Computed values

According to HSE06, the In–Sb complex (In_Sn–Sb_Sn) in rutile tin dioxide (charge +1, spin 1/2, about Cs symmetry, nucleus: O with 2 Sn at 2.15 to 2.17 Å and 1 In at 2.28 Å, with the most spin) has a PAW-sphere p spin population of the atom of 0.711 electrons. At the HSE06 level, the Al–Al complex (Al_Ge–Al_Ge) in rutile germanium dioxide [No. 136] (charge 0, spin 1, about Cs symmetry, nucleus: O with 3 Ge at 1.89 to 1.90 Å, 4.84 Å from the atom with the most spin, mean of 2 alike) shows a PAW-sphere p spin population of the atom of 0.024 electrons. According to HSE06, a Tc substitutional on Ti (Tc_Ti) in antiferrodistortive strontium titanate (charge 0, spin 3/2, about C1 symmetry, nucleus: O with 1 Tc at 1.97 Å, 1 Ti at 1.99 Å and 3 Sr at 2.65 to 2.77 Å, 1.97 Å from the atom with the most spin) (remark: some of the distortion may be the host's own) has a PAW-sphere p spin population of the atom of 0.063 electrons. At the HSE06 level, K on Ga's site in wurtzite GaN [P63mc] (charge -1, spin 1/2, about Cs symmetry, nucleus: N with 4 Ga at 1.93 to 1.96 Å, 2.81 Å from the atom with the most spin, mean of 2 alike) shows a PAW-sphere p spin population of the atom of 0.030 electrons.